## AlN (P6_3mc), primary N recoil, wurtzite, PKA bonded to 4 Al, 192-atom supercell at 0 K, recoil direction [0.19 0.81 -1 0.17], 14° from the direction to a bonded neighbor, impact parameter 0.4 Å with the Al atom 1.8 Å ahead, single trajectory at a PKA energy of 61.6 eV
r²SCAN molecular dynamics results
time of the highest potential energy: 69.1 fs
distance of the struck atom from its site (at the highest potential energy): 4.00 Å
closest Al-Al approach in the cell: 1.72 Å
closest Al-N approach in the cell: 1.00 Å
closest N-N approach in the cell: 1.29 Å

## Si3N4, primary N recoil, β-Si3N4 structure, PKA off the threefold axes with 3 Si neighbors, 182-atom supercell, 0 K, recoil direction ~3° from [11-20] and 60° from the direction to a bonded neighbor, impact parameter 1.4 Å with the N atom 2.5 Å ahead, single trajectory, PKA energy 24.8 eV
r²SCAN molecular dynamics results
time of the highest potential energy: 41.4 fs
distance of the struck atom from its site (at the highest potential energy): 4.02 Å
closest N-N approach in the cell: 1.37 Å
closest N-Si approach in the cell: 1.52 Å
closest Si-Si approach in the cell: 2.69 Å